the gas-phase reaction Al(CH3CH(CH2)CH3)2(acac) → Al(CH3CH(CH2)CH3)(acac)(CH3) + CH3CHCH2 (acac: acetylacetonate) was studied in optB88-vdW//PBE0-D3(BJ) (remark: the same calculation in ωB97M-V missed its lab check on main-group barriers), where its activation enthalpy ΔH‡ at 298 K, one step equals 215.9 kJ mol⁻¹.